Simulation summary

formula; space group; case; theory; remark; result
Pt2WCr; C2/m, monoclinic; -; r²SCAN; doubtful; volume 14.9 Å³ per atom
In2Al2YLa; P-3m1, trigonal; on the lattice of LaYZn2In2; WC; -; density of states within about 0.2 eV of the Fermi level 0.501 states/eV per atom